Computed values

- Cu at the Σ19 (331) symmetric tilt boundary about the [11̄0] axis in fcc Al, one segregated atom for every 0.87 nm² of boundary: RPBE (remark: the same calculation in r2SCAN missed its lab check) E_seg at the most favorable segregation site, relative to a substitutional site in bulk Al (negative if bound) -0.29 eV